## LaAg2Al in P6_3/mmc, no. 194
r2SCAN results
mean atomic volume: 23.0 Å3/atom

## K3LaTh2Te6 in C2/m, no. 12
r2SCAN+rVV10 results
mean atomic volume: 36.5 Å3/atom